Task: estimate the ωB97M-V/SMD//B3LYP-D4 result for the aqueous cleavage of the Si-F bond of Si(OSiH3)3-F (a cluster model of fluorinated SiO2) by water (helped by NH4⁺) (3 extra explicit H2O, [etchant] = 1 M, associative pathway) (remark: this method missed its lab check; in ωB97M-V/SMD it lies below a neighboring minimum, so is no barrier from that side).
Answer: Gibbs energy ΔG of transition state 2 (transfer of hydrogen) relative to the infinitely separated reactants at 25 °C 58.4 kJ mol⁻¹

Task: estimate the TASK result for an N vacancy near the interface of Si3N4 on the polar faces of Al0.25Ga0.75N (interface 2 between Al0.25Ga0.75N (N face, (000-1)) and amorphous Si3N4, 1.4 Å into the Si3N4, 3 Si nearest neighbours) (remark: one site in one model; not converged with the cell's size; the same calculation in HSE06 missed its lab check).
Answer: (+1/-1) charge transition level above the VBM of Al0.25Ga0.75N 2.56 eV

Q: What does ωB97M-V//ωB97X-D3(BJ) give for the gas-phase dissociative electron attachment e⁻ + TaCl5(py) → TaCl4(py)⁻ + Cl (py: pyridine) (remark: not checked against measurements)?
A: The thermodynamic threshold (T = 0 K) is 1.96 eV.

Q: What does r2SCAN+rVV10 give for one Si atom on free-standing graphene with a divacancy (at its deepest site) (remark: bonds of the sheet break open)?
A: The distance along the surface normal from the sheet mid-plane is 0.00 Å, the net Bader charge of silicon is 2.67 e, the magnetic moment in the PAW sphere of Si is 0.00 μB, the d_min(guest Si–sheet C) is 1.89 Å, the maximum displacement d_max of any atom in the sheet is 0.53 Å and the total magnetic moment is 0.00 μ_B.

Q: What does LAK on r2SCAN geometries give for an In atom (neighbours O at 2.09, 2.10, 2.12, 2.23 and 2.36 Å; nearest metal In at 3.07 Å; 4.68 Å from the defect) at an O vacancy (charge +1; the missing O was bonded to 3 In and 1 Ga; nearest metals Ga at 1.8 Å, In at 2.3 Å, In at 2.4 Å, In at 3.2 Å and In at 3.7 Å) in a-In-Ga-O (cation ratio In:Ga = 3:1) (remark: not checked against measurements; a learned potential made the glass; it may ionize in a larger cell; the isotropic part lacks core polarization; this form is never the stable one in HSE06)?
A: The isotropic hyperfine parameter a for In-115 is 110 MHz, the A_min(¹¹⁵In) (hyperfine principal value of smallest magnitude) is 106 MHz, the ¹¹⁵In hyperfine coupling tensor principal component (intermediate in magnitude) is 107 MHz and the principal hyperfine parameter A_ii of ¹¹⁵In (largest in magnitude) is 116 MHz.

Q: What does rev-vdW-DF2 on r2SCAN+rVV10 geometries give for Ru single atom on pristine 2D hexagonal bilayer SiO2, free-standing (remark: the same calculation in r2SCAN+rVV10 missed its lab check)?
A: The E_b at the lowest-energy site, relative to the free atom (positive = bound) is 0.62 eV and the E_TS (through-sheet penetration, free atom = 0) is -0.30 eV.

Q: What does r2SCAN on r2SCAN+rVV10 geometries give for an O atom (in C2H3O2; bonded to C, and to 2 Hf of the surface) of reacted acetic acid (split into C2H3O2 (on Hf) and H (on N)) on aminated monoclinic HfO2(001), with 3.8 bridging NH2 and 3.8 bridging OH per nm² (coverage 0.95 per nm²) (remark: the surface is metastable, as it has a lower form; other products may be lower)?
A: The atoms-in-molecules (AIM) charge on O in the ground state is -1.29 e, the final-state Bader charge of O, including the core-hole charge is -0.76 e and the screening electrons gained by the adsorbate with the core hole (Bader count, which overstates charge transfer) is 0.23.

Q: What does a collision-limit estimate on ωB97M-V//PBE0-D3(BJ) give for the gas-phase reaction PCl2(hmds) → PCl2 + hmds (hmds: bis(trimethylsilyl)amido) (remark: not checked against measurements)?
A: The upper-bound log10 k(p→∞) at 200 °C, with k in s⁻¹ is -18.9, the upper-bound log10 k(p→∞) at 300 °C, with k in s⁻¹ is -11.9 and the upper-bound log10 k(p→∞) at 400 °C, with k in s⁻¹ is -7.1.